Simulation summary

Within DFT (LDA), La$_{3}$LuO$_{6}$ in P3m1 is found to have a cell volume per atom of 14.7 Å^3/atom.

Al$_{3}$BP$_{3}$As in Pmm2 (-0.5% equibiaxial strain in (001)) was studied in GFN1-xTB (tight binding), where its cell volume per atom equals 18.8 Å^3/atom.